First-principles data

crystal; system; theory; remark; result
solid Fe(C17H23)2 (C17H23 has SMILES Cc1ccc(C)[c-]2c(C(C)C)cc(C(C)C)c12); P1̄ molecular crystal with 4 formula units in the primitive unit cell; r2SCAN-D4//rev-vdW-DF2; the same calculation in rev-vdW-DF2 missed its lab check on differences between like compounds; "electronic sublimation energy (no vibrational corrections) 132.5 kJ/mol; Δ_subH at 298 K (approximated by static Δ_subE − 2RT) 127.5 kJ/mol; DFT-D4 dispersion term in the electronic sublimation energy 100.1 kJ/mol"
the sublimation Ti2(C5Me5)2F6(s) → Ti2(C5Me5)2F6(g); molecular crystal, space group P21/c, 6 formula units per primitive cell; rev-vdW-DF2; "this method missed its lab check on differences between like compounds; this functional's sublimation energies depend on the pseudopotentials"; "electronic sublimation energy (no vibrational corrections) 146.4 kJ/mol; Δ_subH at 298 K (approximated by static Δ_subE − 2RT) 141.4 kJ/mol; negative of the intermolecular lattice energy 152.1 kJ/mol; conformational energy change from the in-crystal to the relaxed gas-phase geometry -5.7 kJ/mol"
solid Re(C5H4I)(CO)3 (C5H4I has SMILES Ic1cc[cH-]c1); crystal of discrete molecules, P212121, 4 f.u. per primitive cell; r2SCAN-D4//rev-vdW-DF2; the same calculation in rev-vdW-DF2 missed its lab check on differences between like compounds; "electronic sublimation energy (no vibrational corrections) 95.4 kJ/mol; ΔH_sub(298 K) 90.3 kJ/mol; DFT-D4 dispersion term in the electronic sublimation energy 50.6 kJ/mol"
Bi(O₂CCF₃)₃ as a crystalline solid; molecules joined by long bonds, space group P21/c, 4 formula units per primitive cell; r2SCAN+rVV10//rev-vdW-DF2; the same calculation in rev-vdW-DF2 missed its lab check on differences between like compounds; "electronic sublimation energy (no vibrational corrections) 186.8 kJ/mol; ΔH_sub(298 K) 181.2 kJ/mol"
solid Ti(C10H18N2P)3 (C10H18N2P has SMILES CC(C)(C)c1n[n-]c(C(C)(C)C)p1); P1̄ molecular crystal, primitive cell of 2 formula units, disorder represented by an ordered model; PBE0-D4//rev-vdW-DF2; the same calculation in rev-vdW-DF2 missed its lab check on differences between like compounds; "electronic sublimation energy (no vibrational corrections) 149.6 kJ/mol; Δ_subH at 298 K (approximated by static Δ_subE − 2RT) 144.7 kJ/mol; DFT-D4 dispersion term in the electronic sublimation energy 176.2 kJ/mol"
solid Cr(C15H39N4Si3) (C15H39N4Si3 has SMILES C[Si](C)(C)[N-]CCN(CC[N-][Si](C)(C)C)CC[N-][Si](C)(C)C); P21/c molecular crystal with 4 formula units in the primitive unit cell; r2SCAN+rVV10//rev-vdW-DF2; the same calculation in rev-vdW-DF2 missed its lab check on differences between like compounds; "electronic sublimation energy (no vibrational corrections) 118.8 kJ/mol; Δ_subH at 298 K (approximated by static Δ_subE − 2RT) 113.8 kJ/mol"
solid Nb(C5H15N2Si)2(NtBu)(NMe2) (C5H15N2Si has SMILES CN(C)[N-][Si](C)(C)C); molecular crystal, space group P21/c, 4 formula units per primitive cell, hypothetical packing copied from the Ta analogue; PBE0-D4//rev-vdW-DF2; the same calculation in rev-vdW-DF2 missed its lab check on differences between like compounds; "electronic sublimation energy (no vibrational corrections) 107.0 kJ/mol; Δ_subH at 298 K (approximated by static Δ_subE − 2RT) 102.1 kJ/mol; DFT-D4 dispersion term in the electronic sublimation energy 124.9 kJ/mol"
sublimation 1/2 In2(NHtBu)2(NMe2)4(s) → InC8H22N3(g); molecular solid, space group: P21/c, formula units per primitive cell: 2, packing: hypothetical, from the Al analog; r2SCAN-D4//rev-vdW-DF2; "the same calculation in rev-vdW-DF2 missed its lab check on differences between like compounds; the real compound may be bridged, and far less volatile"; "electronic sublimation energy (no vibrational corrections) 176.9 kJ/mol; Δ_subH at 298 K (approximated by static Δ_subE − 2RT) 171.9 kJ/mol"
sublimation 1/2 Al2(tBu)4(CH5N2)2(s) → AlC9H23N2(g) (CH5N2 has SMILES CN[NH-]); molecular solid, space group: P21/c, formula units per primitive cell: 4, packing: hypothetical, from the Ga analog; rev-vdW-DF2; "this method missed its lab check on differences between like compounds; this functional's sublimation energies depend on the pseudopotentials"; "electronic sublimation energy (no vibrational corrections) 168.2 kJ/mol; Δ_subH at 298 K (approximated by static Δ_subE − 2RT) 163.3 kJ/mol"
solid Os(cod)(C7H7F) (C7H7F has SMILES Cc1ccc(F)cc1); molecular crystal, P21/c, Z = 4 per primitive cell, hypothetical packing taken from the Ru analogue, ordered model of a disordered structure; r2SCAN+rVV10//rev-vdW-DF2; the same calculation in rev-vdW-DF2 missed its lab check on differences between like compounds; "electronic sublimation energy (no vibrational corrections) 122.2 kJ/mol; ΔH_sub(298 K) 116.9 kJ/mol"
solid Ti(C9H15N2)(C5H5)Cl2 (C9H15N2 has SMILES CC(C)c1cc(C(C)C)[n-]n1); molecular crystal, space group P21/c, 12 formula units per primitive cell; rev-vdW-DF2; "this method missed its lab check on differences between like compounds; this functional's sublimation energies depend on the pseudopotentials"; "electronic sublimation energy (no vibrational corrections) 128.9 kJ/mol; Δ_subH at 298 K (approximated by static Δ_subE − 2RT) 123.9 kJ/mol; negative of the intermolecular lattice energy 138.7 kJ/mol; conformational energy change from the in-crystal to the relaxed gas-phase geometry -9.8 kJ/mol"
sublimation In2(C4H7O3)2(Me)4(s) → In2(C4H7O3)2(Me)4(g) (C4H7O3 has SMILES COC(=O)C(C)[O-]); molecular crystal, space group P1, 1 formula unit per primitive cell; rev-vdW-DF2; "this method missed its lab check on differences between like compounds; this functional's sublimation energies depend on the pseudopotentials"; "electronic sublimation energy (no vibrational corrections) 121.9 kJ/mol; ΔH_sub(298 K) 117.3 kJ/mol; negative of the intermolecular lattice energy 128.9 kJ/mol; conformational energy change from the in-crystal to the relaxed gas-phase geometry -7.0 kJ/mol"